Relaxed structures from a DFT study of these cases:
- a Si vacancy with added H near the interface of HfO2/SiO2 on Si(001)
- a Si vacancy near the interface of HfO2/SiO2 on Si(001)

They can include metastable forms and reference structures, such as a clean host or a free molecule. Learned potentials proposed many of the starting structures, and made any amorphous part.

A periodic cell (H5Hf33O130Si121, net moment 1 μB), relaxed in r2SCAN:
289
Lattice="10.8885 0 0 0 10.8885 0 1.0762 -0.3654 37.9438" pbc="T T T"
O 2.88 2.727 0.13
O 8.344 8.106 0.185
Si 9.485 9.265 0.248
Si 4.058 3.854 0.271
Si 1.616 1.732 0.406
Si 2.029 7.047 0.358
Si 4.131 9.384 0.401
Si 7.537 1.794 0.548
Si 7.223 6.967 0.484
Si 9.209 3.575 0.588
Si 0.27 8.146 1.526
Si 2.855 0.049 1.598
Si 5.703 2.777 1.632
Si 8.511 0.018 1.699
Si 3.053 5.462 1.705
Si 5.659 8.194 1.731
Si 0.127 2.764 1.843
Si 8.334 5.379 1.782
Si 4.303 1.378 2.959
Si 9.814 6.79 2.98
Si 1.56 9.526 2.983
Si 7.063 9.571 3.033
Si 6.957 4.091 3.144
Si 1.588 4.157 3.058
Si 4.369 6.8 3.115
Si 9.812 1.289 3.181
Si 5.662 0.029 4.37
Si 2.959 2.737 4.361
Si 8.384 2.7 4.434
Si 0.243 5.489 4.431
Si 2.941 8.187 4.377
Si 8.434 8.161 4.352
Si 5.67 5.452 4.513
Si 0.288 10.831 4.479
Si 4.314 9.548 5.747
Si 1.64 1.369 5.771
Si 7.017 1.358 5.778
Si 4.274 4.08 5.796
Si 9.77 4.087 5.771
Si 1.595 6.843 5.778
Si 7.087 6.816 5.773
Si 9.769 9.49 5.78
Si 8.406 -0.013 7.106
Si 0.266 2.727 7.128
Si 5.663 2.727 7.128
Si 2.933 5.47 7.141
Si 5.691 8.171 7.093
Si 2.979 0.021 7.154
Si 8.419 5.445 7.152
Si 0.234 8.156 7.162
Si 4.349 1.377 8.521
Si 9.774 1.356 8.465
Si 1.603 4.111 8.52
Si 7.021 4.08 8.487
Si 4.312 6.832 8.478
Si 9.774 6.795 8.532
Si 1.598 9.532 8.498
Si 7.07 9.494 8.454
Si 5.722 -0.053 9.791
Si 11.116 -0.006 9.85
Si 8.385 2.693 9.816
Si 5.684 5.479 9.843
Si 3.032 2.793 9.886
Si 11.102 5.426 9.904
Si 2.968 8.19 9.871
Si 8.407 8.169 9.878
Si 1.628 1.393 11.116
Si 7.079 1.254 11.161
Si 9.663 4.071 11.212
Si 1.578 6.833 11.216
Si 7.011 6.823 11.226
Si 4.377 9.555 11.207
Si 4.334 4.238 11.278
Si 9.736 9.548 11.262
H 6.101 2.112 11.878
Si 11.069 2.655 12.434
Si 3.102 0.18 12.468
Si 8.232 5.373 12.603
Si 2.948 5.553 12.645
Si 5.686 8.184 12.632
Si 11.118 8.188 12.599
Si 8.335 -0.05 12.704
Si 1.512 4.049 13.725
Si 1.71 9.66 13.736
Si 9.772 1.339 13.926
Si 9.681 6.796 13.896
Si 6.764 4.007 14.004
Si 4.431 1.422 14.065
Si 4.247 6.955 14.067
Si 6.989 9.48 14.165
Si 2.651 2.562 15.088
Si 8.603 2.952 15.143
Si 10.857 5.165 15.051
Si 0.57 0.218 15.158
Si 3.276 8.809 15.246
Si 5.811 5.75 15.326
Si 5.109 10.42 15.308
Si 8.217 7.826 15.453
O 1.601 1.41 15.598
O 9.703 4.101 15.606
O 7.053 6.726 15.755
H 0.728 5.775 16.164
O 3.027 3.391 16.432
O 8.107 2.189 16.503
O 11.201 10.274 16.553
H 5.444 -0.136 16.724
O 5.07 5.444 16.748
O 2.474 8.662 16.702
O 8.884 8.098 16.94
Si 1.264 9.38 17.539
O 6.426 3.562 17.9
Si 7.814 2.731 18
Si 2.557 3.413 17.978
O 9.999 5.929 17.998
O 1.027 3.991 18.087
Si 5.274 4.672 18.142
Si 9.757 7.521 18.191
O 11.193 8.269 18.218
O 9.184 3.487 18.479
O 2.654 1.919 18.567
Si 10.459 4.508 18.649
O 3.789 4.24 18.671
O 1.94 10.279 18.702
O 7.421 1.52 18.972
O 5.925 5.591 19.307
Si 2.049 0.783 19.527
O 8.979 7.764 19.625
O 11.437 1.304 19.897
O 6.649 10.089 19.986
O 10.686 4.751 20.221
Si 7.514 0.565 20.257
O 9.111 0.277 20.437
Si 6.369 5.202 20.817
O 2.917 0.605 20.874
Si 10.371 1.051 21.059
O 7.812 4.542 21.088
Si 9.18 8.008 21.221
Hf 5.984 8.817 21.316
O 5.269 4.167 21.446
O 6.368 6.677 21.519
O 10.354 8.966 21.582
O 7.062 1.228 21.651
O 3.239 5.773 21.666
Hf 9.696 4.479 21.838
O 10.013 2.433 21.907
O 4.133 8.247 21.886
O 9.303 6.597 22.075
O 7.843 8.59 22.056
O 2.833 3.159 22.174
Si 3.873 4.38 22.198
O 1.535 7.71 22.153
O 11.024 0.294 22.338
Si 2.999 7.2 22.373
O 5.376 10.295 22.578
Hf 3.134 1.049 22.788
O 11.278 4.83 23.148
Hf 0.677 9.247 23.123
Hf 7.569 6.655 23.337
O 2.568 9.971 23.288
Hf 6.564 0.865 23.538
O 4.888 1.974 23.586
O 1.575 1.825 23.736
O 6.457 5.025 23.821
O 3.825 4.616 23.855
Hf 10.42 1.552 23.961
O 8.395 1.998 24.01
O 8.846 4.882 23.954
O 3.332 7.222 24.048
O 5.866 7.632 24.045
Hf 4.424 9.209 24.127
Hf 1.83 3.84 24.175
Hf 10.418 6.047 24.736
O 11.45 7.842 24.661
O 10.622 10.613 24.735
O 8.72 7.469 24.79
O 6.209 10.161 24.892
Hf 7.489 3.622 25.014
Hf 5.028 5.938 24.986
O 3.705 0.347 25.058
O 10.986 3.086 25.26
O 6.567 1.685 25.548
O 1.367 5.493 25.469
Hf 4.529 2.211 25.722
O 2.703 3.022 25.9
O 5.574 4.024 25.932
Hf 2.144 7.329 26.009
O 3.704 8.784 26.031
O 6.69 6.282 26.325
O 3.748 6.036 26.509
O 8.591 9.781 26.524
O 9.778 6.006 26.611
Hf 6.807 -0.234 26.757
O 1.444 0.786 26.849
Hf 8.287 7.598 26.785
Hf 10.511 10.43 26.79
O 7.985 3.767 26.906
O 1.269 9.13 26.869
Hf 3.009 10.485 26.905
O 9.914 1.463 27.032
Hf 0.928 2.725 27.157
O 4.68 0.9 27.353
O 6.484 8.826 27.556
Hf 6.499 4.926 27.893
O 9.962 7.955 28.021
O 1.933 6.913 28.07
O 7.256 1.142 28.19
O 10.379 3.923 28.202
O 2.231 3.801 28.319
Hf 8.866 2.504 28.377
O 4.895 3.676 28.456
Hf 3.368 5.482 28.492
O 8.012 6.181 28.551
Hf 9.945 5.864 28.751
O 5.214 6.398 28.847
O 2.763 9.729 28.865
O 10.611 10.343 28.873
Hf 0.824 8.521 28.976
Hf 5.588 1.888 29.203
O 0.918 1.877 29.347
O 7.29 3.479 29.404
Hf 5.758 8.337 29.388
O 5.4 10.492 29.658
O 3.719 1.514 29.897
O 11.06 6.945 30.112
Hf 2.35 2.979 30.199
O 9.27 1.888 30.27
O 2.898 5.121 30.38
O 7.373 8.211 30.367
Hf 3.596 10.37 30.52
Hf 10.893 0.499 30.583
O 9.531 4.672 30.741
O 4.396 8.478 30.887
O 0.917 9.37 30.883
O 5.846 2.506 31.236
Hf 7.922 3.251 31.393
O 1.937 0.865 31.605
O 1.051 3.695 31.653
Si 7.705 8.412 31.936
Si 10.572 4.51 31.958
O 3.499 3.388 32.068
O 7.068 4.935 32.074
Hf 11.16 7.874 32.135
O 9.167 7.853 32.199
O 9.875 0.099 32.273
O 2.39 7.218 32.256
O 7.455 9.96 32.306
Si 4.826 2.603 32.51
Hf 2.509 5.191 32.458
O 7.804 1.715 32.628
O 11.23 5.821 32.621
O 3.202 9.842 32.697
O 6.497 7.597 32.756
Si 8.402 0.253 32.916
O 4.252 1.121 32.882
O 4.721 5.95 32.944
Si 2.739 0.48 32.991
Hf 4.051 7.959 32.955
O 9.757 3.597 33.063
Si 6.371 5.944 33.092
O 5.441 3.315 33.843
O 11.195 8.722 33.927
O 1.921 0.781 34.315
O 2.433 5.202 34.419
O 8.258 0.067 34.54
O 7.183 5.84 34.505
Si 9.981 3.441 34.724
O 3.41 7.623 34.813
O 11.507 2.886 35.066
O 9.256 7.469 35.237
O 3.487 2.543 35.325
O 8.787 2.512 35.254
O 9.636 4.916 35.278
Si 1.956 1.96 35.44
Si 5.114 2.799 35.371
Si 2.44 6.457 35.437
Si 10.754 8.14 35.357
O 6.199 1.57 35.522
Si 8.483 6.062 35.468
Si 7.812 1.242 35.554
O 11.82 6.982 35.729
O 5.446 3.809 36.61
O 10.811 9.226 36.595
O 1.87 1.271 36.905
O 2.875 5.889 36.899
O 7.867 5.995 36.97
O 8.166 0.776 37.051
H 5.859 9.589 37.135
H 10.775 3.638 37.206
O 4.127 7.882 37.867

A periodic cell (H5Hf33O130Si121, net moment 1 μB), relaxed in r2SCAN:
289
Lattice="10.8885 0 0 0 10.8885 0 1.0762 -0.3654 37.9438" pbc="T T T"
O 2.807 2.74 0.141
O 8.267 8.124 0.192
Si 3.992 3.858 0.286
Si 9.421 9.27 0.259
Si 1.548 1.739 0.412
Si 1.957 7.046 0.374
Si 4.051 9.393 0.423
Si 7.157 6.975 0.487
Si 7.463 1.799 0.571
Si 9.13 3.582 0.609
Si 0.19 8.144 1.545
Si 2.772 0.058 1.617
Si 8.437 0.018 1.715
Si 5.62 2.781 1.656
Si 2.979 5.463 1.722
Si 5.583 8.194 1.738
Si 8.254 5.39 1.799
Si 0.052 2.764 1.851
Si 4.204 1.389 2.985
Si 9.725 6.8 3.006
Si 1.471 9.537 3
Si 6.978 9.574 3.048
Si 1.503 4.162 3.073
Si 4.288 6.808 3.129
Si 9.73 1.299 3.197
Si 6.868 4.109 3.161
Si 5.572 0.04 4.379
Si 2.849 2.738 4.397
Si 8.288 2.709 4.442
Si 0.15 5.489 4.444
Si 2.855 8.196 4.384
Si 8.34 8.168 4.385
Si 5.583 5.469 4.542
Si 0.195 10.838 4.504
Si 1.512 1.379 5.827
Si 6.924 1.366 5.791
Si 4.19 4.075 5.808
Si 9.659 4.095 5.784
Si 6.99 6.837 5.825
Si 1.506 6.851 5.776
Si 9.669 9.506 5.811
Si 4.22 9.567 5.752
Si 8.296 0.004 7.144
Si 2.837 5.467 7.123
Si 5.595 8.231 7.129
Si 2.89 0.027 7.171
Si 5.58 2.728 7.152
Si 10.968 2.721 7.182
Si 8.324 5.438 7.189
Si 11.031 8.159 7.165
Si 4.215 6.849 8.439
Si 4.27 1.374 8.543
Si 1.473 4.112 8.476
Si 6.928 4.068 8.542
Si 9.683 6.808 8.544
Si 1.492 9.544 8.498
Si 6.971 9.555 8.536
Si 9.555 1.374 8.59
Si 2.881 2.793 9.802
Si 5.592 5.532 9.792
Si 2.857 8.162 9.834
Si 5.63 0.015 9.93
Si 10.991 -0.006 9.85
Si 11.01 5.415 9.889
Si 8.323 8.18 9.9
Si 8.106 2.666 10.058
Si 1.547 1.366 11.073
Si 4.191 4.251 11.129
Si 9.613 4.045 11.222
Si 1.488 6.821 11.202
Si 6.958 6.797 11.233
Si 4.293 9.465 11.169
Si 9.653 9.552 11.289
Si 6.712 1.27 11.642
H 5.111 3.446 11.974
Si 2.996 0.076 12.374
Si 11.062 2.652 12.432
Si 8.297 5.421 12.6
Si 2.915 5.574 12.588
Si 5.676 8.178 12.633
Si 11.06 8.171 12.591
Si 8.319 -0.054 12.793
Si 4.635 1.281 13.615
Si 1.587 4.013 13.681
Si 1.707 9.553 13.705
Si 9.741 6.751 13.942
Si 9.859 1.312 13.963
Si 4.273 6.898 14.042
Si 7.079 4.093 14.127
Si 7.043 9.415 14.2
Si 2.887 2.509 14.9
Si 0.716 0.185 15.12
Si 11.013 5.142 15.076
Si 8.815 2.939 15.239
Si 3.328 8.768 15.2
Si 5.122 10.411 15.154
Si 5.855 5.736 15.332
O 1.913 1.278 15.369
Si 8.264 7.78 15.482
O 9.947 4.045 15.731
O 7.061 6.731 15.811
H 0.915 5.829 16.123
O 3.184 3.262 16.322
H 5.331 0.064 16.529
O 8.272 2.14 16.558
O 0.472 10.366 16.587
O 5.093 5.408 16.733
O 2.564 8.672 16.681
O 8.951 8.059 16.954
Si 1.37 9.384 17.541
O 6.57 3.592 17.83
Si 2.668 3.313 17.865
Si 7.926 2.727 18.025
O 1.15 3.938 18.01
O 10.139 5.904 17.984
Si 5.356 4.625 18.112
Si 9.859 7.49 18.182
O 11.273 8.269 18.173
O 2.713 1.821 18.463
O 9.299 3.47 18.513
O 3.888 4.113 18.605
Si 10.599 4.473 18.622
O 2.034 10.208 18.764
O 7.456 1.562 19.017
O 5.959 5.549 19.297
Si 2.136 0.753 19.517
O 9.082 7.726 19.617
O 0.642 1.296 19.887
O 6.721 10.089 19.985
O 10.826 4.717 20.198
Si 7.587 0.562 20.266
O 9.191 0.284 20.4
Si 6.425 5.188 20.807
O 3.016 0.635 20.862
Si 10.449 1.051 21.038
O 7.881 4.547 21.067
Si 9.252 7.994 21.212
Hf 6.043 8.815 21.311
O 5.332 4.156 21.455
O 6.42 6.667 21.497
O 10.409 8.97 21.578
O 7.155 1.201 21.676
O 3.305 5.771 21.66
Hf 9.782 4.481 21.796
O 10.074 2.43 21.887
O 4.189 8.247 21.872
O 7.906 8.569 22.034
O 9.379 6.587 22.069
O 1.591 7.708 22.142
O 2.886 3.162 22.176
Si 3.932 4.379 22.2
O 11.091 0.295 22.324
Si 3.057 7.199 22.362
O 5.441 10.286 22.579
Hf 3.189 1.057 22.786
O 11.33 4.824 23.138
Hf 0.735 9.247 23.116
Hf 7.623 6.641 23.316
O 2.626 9.974 23.274
Hf 6.619 0.858 23.552
O 4.942 1.97 23.585
O 1.626 1.828 23.733
O 6.506 5.024 23.821
Hf 10.471 1.555 23.944
O 3.876 4.617 23.856
O 8.897 4.874 23.938
O 8.446 1.997 24.015
O 3.384 7.225 24.04
O 5.92 7.629 24.026
Hf 4.474 9.207 24.122
Hf 1.881 3.842 24.174
O 11.495 7.841 24.65
Hf 10.459 6.044 24.726
O 10.666 10.618 24.724
O 8.757 7.46 24.779
O 6.247 10.158 24.902
Hf 7.542 3.622 25.011
Hf 5.076 5.944 24.983
O 3.745 0.353 25.057
O 11.029 3.085 25.253
O 1.408 5.494 25.462
O 6.614 1.684 25.554
Hf 4.573 2.215 25.724
O 2.747 3.023 25.901
O 5.621 4.028 25.929
Hf 2.184 7.33 26.007
O 3.742 8.787 26.024
O 6.722 6.292 26.326
O 3.787 6.038 26.505
O 8.63 9.78 26.518
O 9.815 6.007 26.601
Hf 6.848 -0.233 26.765
O 1.479 0.789 26.846
Hf 8.324 7.596 26.777
Hf 10.548 10.437 26.781
O 8.022 3.773 26.908
O 1.304 9.133 26.863
Hf 3.045 10.488 26.899
O 9.945 1.467 27.035
Hf 0.957 2.726 27.153
O 4.714 0.904 27.354
O 6.518 8.832 27.564
Hf 6.529 4.927 27.888
O 9.995 7.953 28.016
O 1.965 6.915 28.065
O 7.285 1.144 28.2
O 10.41 3.926 28.202
O 2.257 3.799 28.317
Hf 8.896 2.508 28.38
O 4.921 3.68 28.446
Hf 3.397 5.479 28.489
O 8.045 6.183 28.543
Hf 9.975 5.866 28.747
O 5.24 6.399 28.848
O 2.79 9.733 28.864
O 10.637 10.344 28.866
Hf 0.853 8.524 28.974
Hf 5.61 1.891 29.206
O 0.932 1.877 29.345
O 7.31 3.48 29.403
Hf 5.771 8.341 29.388
O 5.42 10.502 29.665
O 3.736 1.523 29.895
O 11.084 6.949 30.112
Hf 2.36 2.982 30.2
O 9.289 1.893 30.276
O 2.912 5.126 30.376
O 7.382 8.211 30.369
Hf 3.615 10.379 30.521
Hf 10.905 0.499 30.582
O 9.541 4.679 30.738
O 4.411 8.487 30.892
O 0.928 9.374 30.883
O 5.853 2.517 31.241
Hf 7.933 3.258 31.394
O 1.946 0.873 31.6
O 1.056 3.704 31.653
Si 7.711 8.411 31.939
Si 10.577 4.519 31.959
O 3.502 3.394 32.068
O 7.068 4.937 32.073
Hf 11.164 7.883 32.138
O 9.172 7.848 32.197
O 9.882 0.099 32.273
O 2.393 7.228 32.257
O 7.464 9.959 32.312
Si 4.83 2.612 32.513
Hf 2.515 5.199 32.456
O 7.811 1.716 32.623
O 11.235 5.83 32.622
O 3.206 9.85 32.7
O 6.5 7.598 32.757
Si 8.409 0.255 32.919
O 4.255 1.129 32.884
O 4.717 5.956 32.937
Si 2.741 0.488 32.991
Hf 4.051 7.967 32.96
O 9.753 3.609 33.062
Si 6.367 5.946 33.088
O 5.426 3.328 33.852
O 11.177 8.732 33.931
O 1.908 0.789 34.307
O 2.429 5.209 34.418
O 8.254 0.078 34.544
O 7.168 5.838 34.505
Si 9.964 3.45 34.724
O 3.405 7.624 34.817
O 11.488 2.894 35.067
O 9.235 7.472 35.24
O 3.465 2.541 35.329
O 8.767 2.523 35.251
O 9.62 4.923 35.282
Si 1.933 1.963 35.438
Si 5.091 2.803 35.376
Si 2.425 6.462 35.438
Si 10.732 8.145 35.36
O 6.179 1.577 35.516
Si 8.463 6.065 35.471
Si 7.793 1.252 35.554
O 11.805 6.99 35.722
O 5.407 3.804 36.627
O 10.774 9.222 36.608
O 1.826 1.272 36.901
O 2.837 5.89 36.907
O 7.833 5.995 36.968
O 8.128 0.794 37.058
H 10.686 3.632 37.219
H 5.774 9.603 37.156
O 4.04 7.896 37.892

A periodic cell (H5Hf33O130Si121, charge -2, net moment 1 μB), relaxed in r2SCAN:
289
Lattice="10.8885 0 0 0 10.8885 0 1.0762 -0.3654 37.9438" pbc="T T T"
O 2.82 2.737 0.109
O 8.284 8.117 0.161
Si 4.004 3.855 0.286
Si 9.433 9.268 0.261
Si 1.565 1.737 0.417
Si 1.972 7.049 0.38
Si 4.066 9.39 0.425
Si 7.171 6.976 0.492
Si 7.479 1.798 0.574
Si 9.146 3.58 0.608
Si 0.205 8.145 1.546
Si 2.789 0.055 1.619
Si 8.45 0.016 1.717
Si 5.635 2.777 1.651
Si 2.994 5.462 1.722
Si 5.6 8.195 1.743
Si 8.27 5.389 1.798
Si 0.069 2.765 1.852
Si 4.227 1.387 2.984
Si 9.741 6.8 3.008
Si 1.486 9.536 3.005
Si 1.521 4.16 3.079
Si 4.306 6.806 3.133
Si 6.996 9.574 3.056
Si 9.747 1.297 3.2
Si 6.882 4.105 3.159
Si 5.59 0.039 4.388
Si 2.878 2.738 4.395
Si 8.302 2.707 4.445
Si 0.168 5.49 4.449
Si 2.872 8.194 4.39
Si 8.36 8.168 4.39
Si 5.602 5.465 4.545
Si 0.213 10.839 4.51
Si 1.548 1.38 5.819
Si 6.941 1.366 5.803
Si 4.207 4.079 5.817
Si 9.676 4.095 5.785
Si 7.009 6.834 5.826
Si 1.523 6.851 5.788
Si 9.686 9.508 5.821
Si 4.238 9.562 5.763
Si 2.855 5.47 7.141
Si 5.616 8.221 7.136
Si 2.911 0.029 7.181
Si 8.314 0.003 7.156
Si 5.595 2.732 7.163
Si 11.004 2.718 7.162
Si 8.339 5.441 7.196
Si 11.048 8.161 7.179
Si 1.477 4.114 8.483
Si 6.955 4.067 8.549
Si 4.237 6.847 8.466
Si 1.511 9.546 8.516
Si 6.971 9.555 8.545
Si 4.29 1.371 8.558
Si 9.6 1.392 8.566
Si 9.695 6.813 8.559
Si 2.88 2.788 9.806
Si 5.608 5.515 9.82
Si 5.679 0.044 9.948
Si 11.001 0 9.856
Si 11.02 5.422 9.91
Si 2.888 8.18 9.863
Si 8.325 8.183 9.914
Si 8.155 2.648 10.024
Si 1.551 1.366 11.095
Si 4.184 4.233 11.144
Si 9.601 4.062 11.232
Si 1.501 6.837 11.221
Si 4.311 9.513 11.195
Si 6.974 6.788 11.26
Si 9.644 9.573 11.305
Si 6.728 1.387 11.613
H 5.07 3.393 11.987
Si 3.004 0.106 12.43
Si 11.051 2.662 12.435
Si 2.921 5.571 12.602
Si 5.673 8.184 12.636
Si 11.052 8.188 12.601
Si 8.251 5.379 12.66
Si 8.293 0.002 12.767
Si 4.606 1.351 13.678
Si 1.576 4.013 13.697
Si 1.686 9.575 13.714
Si 9.713 6.765 13.92
Si 9.812 1.359 13.976
Si 6.926 3.942 13.998
Si 4.304 6.873 14.059
Si 7.021 9.459 14.187
Si 2.845 2.476 14.922
Si 0.657 0.202 15.126
Si 10.991 5.17 15.065
Si 8.743 3.059 15.187
Si 3.317 8.752 15.185
Si 5.08 10.426 15.159
Si 5.961 5.681 15.283
O 1.802 1.323 15.471
Si 8.253 7.813 15.462
O 9.938 4.083 15.762
O 7.05 6.784 15.839
H 0.903 5.856 16.111
O 3.167 3.273 16.333
O 8.222 2.231 16.526
H 5.309 -0.003 16.565
O 11.304 10.336 16.588
O 5.171 5.346 16.697
O 2.538 8.652 16.679
O 8.951 8.093 16.954
Si 1.348 9.377 17.516
Si 2.658 3.343 17.859
Si 7.924 2.72 18.016
O 6.535 3.547 18.019
O 1.135 3.95 18.028
O 10.107 5.917 18.003
Si 5.346 4.635 18.107
Si 9.845 7.509 18.168
O 11.267 8.274 18.214
O 2.722 1.866 18.507
O 9.287 3.465 18.548
O 3.859 4.173 18.606
Si 10.578 4.479 18.601
O 2.026 10.223 18.735
O 7.544 1.474 18.961
O 5.921 5.599 19.299
Si 2.125 0.757 19.49
O 9.071 7.734 19.627
O 0.625 1.287 19.876
O 6.728 10.06 19.98
Si 7.599 0.534 20.244
O 10.811 4.725 20.193
O 9.19 0.233 20.465
Si 6.403 5.184 20.783
O 2.989 0.62 20.856
Si 10.454 1.034 21.037
O 7.859 4.55 21.072
Si 9.237 7.982 21.215
Hf 6.036 8.784 21.281
O 5.316 4.146 21.443
O 6.395 6.646 21.517
O 7.13 1.202 21.637
O 10.379 8.96 21.627
O 3.286 5.76 21.668
Hf 9.769 4.47 21.766
O 10.073 2.414 21.889
O 4.181 8.234 21.898
O 7.883 8.542 22.039
O 9.37 6.572 22.079
O 2.864 3.156 22.169
Si 3.918 4.364 22.189
O 1.58 7.701 22.151
O 11.127 0.294 22.322
Si 3.043 7.187 22.37
O 5.46 10.251 22.56
Hf 3.165 1.046 22.765
O 11.31 4.81 23.136
Hf 0.73 9.244 23.124
Hf 7.606 6.614 23.309
O 2.628 9.964 23.276
Hf 6.614 0.845 23.512
O 4.933 1.946 23.553
O 1.62 1.825 23.746
O 6.487 4.997 23.828
Hf 10.464 1.553 23.93
O 3.871 4.591 23.852
O 8.437 1.984 24.001
O 8.879 4.864 23.951
O 3.369 7.202 24.047
O 5.908 7.602 24.044
Hf 4.475 9.191 24.107
Hf 1.87 3.835 24.167
Hf 10.446 6.038 24.712
O 11.482 7.838 24.657
O 10.657 10.616 24.721
O 8.742 7.451 24.773
O 6.238 10.147 24.887
Hf 7.529 3.605 25.006
Hf 5.062 5.925 24.985
O 3.738 0.343 25.058
O 11.013 3.076 25.252
O 6.599 1.675 25.531
O 1.394 5.488 25.455
Hf 4.552 2.203 25.687
O 2.73 3.025 25.907
O 5.609 4.016 25.948
Hf 2.174 7.324 26.004
O 3.733 8.775 26.018
O 6.711 6.286 26.329
O 3.773 6.026 26.508
O 8.621 9.778 26.51
O 9.808 6.005 26.594
Hf 6.831 -0.231 26.743
O 1.473 0.783 26.85
Hf 8.314 7.594 26.765
Hf 10.54 10.43 26.774
O 8.013 3.765 26.905
O 1.298 9.13 26.862
Hf 3.047 10.483 26.888
O 9.939 1.46 27.035
Hf 0.953 2.722 27.145
O 4.715 0.916 27.348
O 6.515 8.83 27.556
Hf 6.521 4.923 27.886
O 9.988 7.954 28.008
O 1.954 6.911 28.064
O 7.28 1.143 28.187
O 10.402 3.922 28.197
O 2.242 3.803 28.319
Hf 8.888 2.504 28.371
O 4.903 3.709 28.482
Hf 3.397 5.476 28.492
O 8.04 6.176 28.542
Hf 9.971 5.865 28.733
O 5.234 6.411 28.845
O 2.784 9.727 28.864
O 10.63 10.342 28.865
Hf 0.846 8.521 28.968
Hf 5.599 1.891 29.185
O 0.927 1.876 29.347
O 7.304 3.474 29.397
Hf 5.768 8.347 29.378
O 5.415 10.506 29.66
O 3.728 1.521 29.885
O 11.074 6.947 30.105
Hf 2.357 2.982 30.194
O 9.283 1.888 30.269
O 2.9 5.129 30.378
O 7.38 8.214 30.362
Hf 3.61 10.379 30.516
Hf 10.9 0.497 30.576
O 9.538 4.671 30.734
O 4.411 8.489 30.889
O 0.921 9.37 30.88
O 5.848 2.513 31.232
Hf 7.926 3.252 31.386
O 1.943 0.865 31.596
O 1.053 3.695 31.652
Si 7.709 8.408 31.931
Si 10.573 4.51 31.955
O 3.5 3.39 32.062
O 7.066 4.935 32.065
Hf 11.162 7.878 32.135
O 9.17 7.844 32.186
O 9.879 0.099 32.27
O 2.39 7.223 32.251
O 7.463 9.956 32.308
Si 4.829 2.607 32.507
Hf 2.51 5.193 32.457
O 7.806 1.71 32.612
O 11.233 5.823 32.614
O 6.5 7.595 32.75
O 3.202 9.845 32.696
Si 8.407 0.253 32.917
O 4.253 1.122 32.869
O 4.719 5.953 32.932
Si 2.738 0.483 32.988
Hf 4.049 7.961 32.955
O 9.751 3.603 33.058
Si 6.369 5.942 33.085
O 5.429 3.321 33.843
O 11.173 8.731 33.922
O 1.909 0.785 34.302
O 2.434 5.211 34.415
O 8.252 0.076 34.539
O 7.172 5.836 34.498
Si 9.966 3.447 34.725
O 3.405 7.624 34.807
O 11.492 2.889 35.053
O 8.765 2.519 35.236
O 9.237 7.47 35.222
O 3.468 2.539 35.306
O 9.621 4.922 35.272
Si 1.937 1.958 35.439
Si 5.095 2.801 35.376
Si 2.428 6.462 35.441
Si 10.732 8.147 35.358
O 6.181 1.571 35.505
Si 8.465 6.065 35.474
Si 7.795 1.248 35.558
O 11.804 6.986 35.701
O 5.414 3.806 36.615
O 10.782 9.222 36.598
O 1.836 1.268 36.895
O 2.841 5.896 36.903
O 7.836 5.998 36.964
O 8.14 0.792 37.052
H 10.694 3.622 37.21
H 5.786 9.596 37.152
O 4.061 7.89 37.876
